DFT results

When RuO4 adsorbed on a full inhibitor layer of methanesulfonic acid (bound by MeSO3H + OH* → CH3SO3* + H2O; 3.4 per nm²) on amorphous SiO2 with 4.1 OH per nm² (1.45 nm² cell) is calculated with transition-state theory on rev-vdW-DF2//r2SCAN+rVV10 (remark: not checked against measurements; one patch of a glass that a learned potential made; the slab has a lower form; with estimated vibrations), the Arrhenius activation energy of molecular desorption (250 °C) is 0.28 eV, the log10 of the rate constant of molecular desorption in s⁻¹ (150 °C) is 12.0, the log10 of the rate constant of molecular desorption in s⁻¹ (250 °C) is 12.7 and the log10 of the rate constant of molecular desorption in s⁻¹ (350 °C) is 13.1.

We ran HSE06 on Cr on Si's site in 4H-SiC [P63mc] (4H polytype, charge -1, spin 3/2, on the quasi-cubic site of Si, about Cs symmetry, nucleus: C with 3 Si at 1.83 to 1.86 Å and 1 Cr at 2.00 Å, 2.0 Å from the atom with the most spin, mean of 2 alike) and found that its isotropic ¹³C hyperfine coupling a is -14.6 MHz, its axial ¹³C hyperfine coupling b (A∥ = a + 2b) is -1.19 MHz, its net spin on the atom (in its Voronoi cell) is -0.031 electrons, its net s spin on the atom (in its PAW sphere) is -0.007 electrons and its net p spin on the atom (in its PAW sphere) is -0.040 electrons.

We ran r2SCAN+rVV10 on a single Ru atom adsorbed on Ta(110) at a biaxial strain of −1.5% (remark: not checked against measurements) and found that its hopping diffusion barrier in the easiest direction is 0.647 eV.

We ran unimolecular rate theory on PBE0-D3(BJ) on gaseous AlCl (10 Pa in 100 Pa of N2) (remark: the same calculation in ωB97M-V missed its lab check on main-group rates) and found that its log10 of an upper bound on the total one-step unimolecular decomposition rate in s⁻¹ (100 °C) is -62.1, its log10 of an upper bound on the total one-step unimolecular decomposition rate in s⁻¹ (200 °C) is -47.6, its log10 of an upper bound on the total one-step unimolecular decomposition rate in s⁻¹ (300 °C) is -38.1 and its log10 of an upper bound on the total one-step unimolecular decomposition rate in s⁻¹ (400 °C) is -31.4.